Nb4MoGe3 (101) (No. 140), film 4.5 angstroms in thickness / hybrid DFT (HSE06) (remark: doubtful: it includes the strain energy of another functional's geometry) / surface energy γ: 1.93 J m⁻²
Sc3InN4 (Pmmn), (001) surface, 12.7 Å film / hybrid DFT (HSE06) (remark: doubtful: it includes the strain energy of another functional's geometry) / surface energy γ: 1.96 J m⁻²